Calculated properties

formula; system; functional; remark; result
pristine ruthenium (0001) substrate; "C atom (in C11H13Hf; bonded to 3 H and Hf, and to 3 Ru of the surface) of reacted HfCp2Me2 (split into C11H13Hf (on Ru) and CH3 (on Ru)), coverage 0.99 per nm²"; PBEsol ΔSCF on r2SCAN+rVV10 geometries; "its lab check passed, but had no case like this; other products may be lower"; C 1s binding energy (referenced to the Fermi level, calibrated to one measured line) 284.98 eV
neutral Sc atom interacting with a neutral Sb atom in vacuum; lowest electronic state found, head-on collision, by centre-of-mass energy; scalar-relativistic LDA; not checked against measurements; "turning-point distance for a collision energy of 1000 eV 0.605 Å; turning-point distance for a collision energy of 3000 eV 0.417 Å"